Computed values

- Ti$_3$Mo gate on SiO$_2$: r2SCAN with HSE06 band edges (remark: a learned potential made the glass; doubtful) hole barrier height 5.37 eV
- Ni$_3$Sn$_4$ (100) on top of CdSiAs$_2$ (110): r2SCAN+rVV10 shortest distance across the interface 2.31 angstrom, interface dipole potential step ΔV -0.404 eV
- Co2TaGa (Fm-3m): r²SCAN largest atomic magnetic moment 1.16 μ_B, magnetisation μ$_{0M}$ 0.45 T, absolute DOS spin polarization at E$_F$ 100 %, lowest energy among non-FM spin configurations, referenced to FM 130 meV per magnetic atom
- monolayer GeH stacked on monolayer ZrNBr: r2SCAN+rVV10 adhesion energy 8.64 meV Å⁻², interlayer separation 2.70 angstrom, potential step due to the interface dipole 0.0518 eV
- Pt (111) bonded to MgO (110): r2SCAN+rVV10 interface spacing 2.21 angstrom
- Fm-3m TbAs(100) on Fm-3m SnF3(100): r2SCAN+rVV10 (remark: this method failed a lab check: work of separation) work of separation (WoS) 0.811 J/m²
- La$_2$O$_2$Se (0001) on top of rhombohedral Al$_2$O$_3$ (0001): r2SCAN+rVV10 work of separation (WoS) 1.78 J/m², shortest distance across the interface 1.79 angstrom, interface dipole potential step ΔV -0.868 eV
- AlB2-type ZrB$_2$ (P6/mmm): r2SCAN+rVV10 DFT (r2SCAN+rVV10) work of adhesion to the magnesium (0001) surface 4.31 J/m², adhesion-to-cohesion ratio for contact with magnesium (0001) at the r²SCAN-rVV10 level 3.045